| Crystal | Symmetry | Method | Cell volume per atom [Å³/atom] |
|---|---|---|---|
| Si<sub>2</sub>AsPH<sub>2</sub> | P2<sub>1</sub>, #4 | r²SCAN | 16.6 |
| BaLa<sub>2</sub>W<sub>2</sub>O<sub>3</sub>N<sub>4</sub> | I4/mmm, #139 | r²SCAN+rVV10 | 13.8 |